ordered Sn0.125Ge0.75Si0.125 (space group No. 156) / DFT (PBEsol) / atomic volume 23.9 Å³/atom
HfNb3 (space group No. 123) / AM05 / atomic volume 18.6 Å³/atom